Task: estimate the HSE06 result for a S dopant on an O site in monoclinic zirconia (Wyckoff 4e, neighbour shell 3 × Zr + 1 × O, d_avg = 2.21 Å) (remark: a charge may not be stable; the host's gap may be too narrow).
Answer: transition level (2-/0) below E_c 0.04 eV

Q: What does HSE06 (relaxed in HSE06) give for hydrogen interstitial (H_i) in amorphous In-Mg oxide with In:Mg = 5:1 (realization no. 6 of the 145-atom cell) (remark: a learned potential made the glass; not checked against measurements; the RPA puts such levels lower in energy; the trap may ionise in a larger cell)?
A: The (+1/-1) charge transition level below the conduction band minimum, between the most stable site of each charge state is -1.00 eV.

Task: estimate the HISS result for O at an interstitial site in amorphous In-Ga-Zn oxide (In:Ga:Zn = 1:2:1 at. ratio) (where the defect of charge 0 is a peroxide species, first O coordinated to Ga at 1.87 Å and Zn at 2.22 Å, second to Zn at 1.96 Å and In at 2.15 Å) (remark: a learned potential made the glass; not checked against measurements, and a related check on crystals missed; a single hole may be bound too weakly; one site in one model; includes a lasting rearrangement of the glass).
Answer: acceptor level (-/0) below E_c 1.32 eV, double acceptor level (2-/-) below E_c 1.91 eV, acceptor level (-/0) above E_v 2.45 eV and double acceptor level (2-/-) above E_v 1.86 eV

Task: estimate the HSE06 (relaxed in HSE06) result for substitutional Cl at the O site in low-density amorphous InGaZnO4 (ρ = 5.53 g/cm³) (originally four-coordinate O site, 2.07 Å to Zn, 2.09 Å to In, 2.15 Å to In, 2.17 Å to Zn) (remark: a learned potential made the glass; not checked against measurements; one site in one model; one of its charges may have a lower form; includes a lasting rearrangement of the glass).
Answer: transition level (-/+) below E_c -0.41 eV